Computed values

Rh₅Sr₂B₄ (Fmmm) by DFT (r2SCAN) -> ε_1 at 633 nm -0.09, ε_2 at 633 nm 18